First-principles data

Compound; Case; Functional; Remark; Result
m-hafnium oxide; B interstitial, spin magnetic moments of 0 and 1 μB in charge states +1 and 0, respectively; DD-r2SCAN; "one charge is never the lowest (negative U); from an extrapolated curve; such barriers missed their lab check, and real ones can be far lower"; "classical electron capture barrier at charge +1 from the configuration coordinate diagram 0.00 eV; Marcus barrier for conduction-band electron capture by the +1 charge state 0.01 eV"
beta-silicon nitride; Fe interstitial, spin magnetic moments of 3 and 2 μB in charge states +1 and 0, respectively; r²SCAN; such barriers missed their lab check, and real ones can be far lower; "classical electron capture barrier at charge +1 from the configuration coordinate diagram 0.46 eV; Marcus barrier for conduction-band electron capture by the +1 charge state 0.37 eV"
diamond cubic silicon; substitutional Se, spin magnetic moments of 1 and 0 μB in charge states +1 and 0, respectively; r²SCAN; "from an extrapolated curve; such barriers missed their lab check, and real ones can be far lower"; classical electron capture barrier at charge +1 from the configuration coordinate diagram 0.79 eV